Calculated properties

compound	symmetry	system	theory	remark	out-of-plane strain ε$_{⊥}$ for the (001) orientation [%]
AuNi$_{7}$	P4/mmm	-3% (001) biaxial strain	PBE	-	3.886
CIn$_{2}$Mn$_{6}$N	P4/mmm	-0.5% (001) biaxial strain	PBEsol	-	0.289
Ruddlesden-Popper Sr2ZrO4	I4/mmm	-3% biaxial strain in the (001) plane	r2SCAN	-	1.940
CoFe$_{9}$Pd$_{2}$	P4/mmm	-0.75% (001) biaxial strain	PBEsol	-	1.210
alpha-OSn	P4/nmm	+0.8% (001) biaxial strain	PBE+D3(BJ)	-	-0.532
Al$_{3}$IrRu$_{4}$Ti$_{2}$	P4mm	-1.6% (001) biaxial strain	PBEsol	-	1.252
Ba1 Ca1 O6 Ti2	P4/mmm	(001) in-plane biaxial strain of +0.75%	PBEsol	-	-0.455
C$_{2}$Mn$_{6}$SiSn	P4/mmm	+1.2% (001) biaxial strain	PBEsol	-	-0.594
CoHfNiSi$_{2}$	I$\bar{4}$m2	-1.2% (001) biaxial strain	PBEsol	-	1.196
HfO$_{6}$Sr$_{2}$Ti	P4/mmm	+1% (001) biaxial strain	PBEsol	-	-0.476
Ba$_{2}$Bi$_{4}$MnRu	I$\bar{4}$m2	+1.5% (001) biaxial strain	PBE	doubtful	-1.692
YSc2AlN4	I-4m2	-0.75% biaxial strain in the (001) plane	PBEsol	-	0.426
rutile SnO2	P42/mnm	+2% biaxial strain in the (001) plane	PBEsol	-	-1.308
rutile (O$_{2}$Ti)	-	-1% (001) biaxial strain	r2SCAN	-	0.670
ordered Hf$_{0.5}$Ti$_{0.5}$N	P4/mmm	-1% (001) biaxial strain	PBEsol	-	0.445
Cu$_{2}$O$_{2}$Sr	I4$_{1}$/amd	-0.8% (001) biaxial strain	PBE	-	0.579
CSi$_{6}$Sn	P$\bar{4}$2m	-1% (001) biaxial strain	PBE	-	0.868
K2NiF4-type O$_{4}$RuSr$_{2}$	-	-2.4% (001) biaxial strain	PBE	-	1.479
tetragonal BiBrO	-	+1.6% (001) biaxial strain	PBE+D3(BJ)	-	-2.708
Bi$_{2}$S$_{3}$Sb$_{2}$Te$_{3}$	R3m	+1% (001) biaxial strain	PBE+D3(BJ)	-	-1.132
AlLa$_{2}$O$_{6}$Ru	I4/m	+0.5% (001) biaxial strain	PBEsol	-	-0.388
CuAu-ordered GaP$_{0.5}$As$_{0.5}$	P$\bar{4}$m2	+0.5% (001) biaxial strain	PBE	-	-0.415
ordered InP$_{0.5}$As$_{0.5}$	P$\bar{4}$m2	+0.75% (001) biaxial strain	PBEsol	-	-0.840
defect chalcopyrite Ga$_{2}$S$_{4}$Zn	I$\bar{4}$	-2% (001) biaxial strain	r2SCAN	-	1.908
AgAl$_{2}$Co	P4/mmm	-3% (001) biaxial strain	PBEsol	-	4.717
O$_{4}$TiW	I$\bar{4}$m2	-1.5% (001) biaxial strain	r2SCAN	-	0.628
CSi	I$\bar{4}$m2	-1% (001) biaxial strain	PBEsol	-	0.656
HfO$_{6}$RuSr$_{2}$	P4/mcc	-1.2% (001) biaxial strain	PBE	-	0.710
MoB-type BW	-	-1% (001) biaxial strain	LDA	-	0.876
O$_{9}$Pb$_{3}$SnTi$_{2}$	P4mm	+0.75% (001) biaxial strain	PBEsol	-	-1.566
AgIn$_{3}$	I4/mmm	+1% (001) biaxial strain	PBEsol	-	-0.754
GeSbScTe$_{4}$	I$\bar{4}$m2	-1.5% (001) biaxial strain	PBE	-	0.236